Calculated properties

At the r2SCAN+rVV10 level, CuBa2Si2O7 [P-421m] (at 2 GPa) shows a largest on-site spin moment of 0.700 μB.

According to LDA, HfSe3 [Cmcm] has a volume per atom of 22.3 Å³/atom.

At the HSE06 level, HgCu2SiTe3S [Pc] shows an E_form of -0.28 eV atom⁻¹.

According to r2SCAN, PbMgNaCs [Ama2] (+1.5% uniaxial strain along [001], other dimensions held) has an average distance from each atom to its closest neighbor of 3.256 angstrom, a shortest bond length from Pb to its first coordination sphere of 2.833 angstrom and a distance from Pb to its farthest first-shell neighbor of 2.833 angstrom.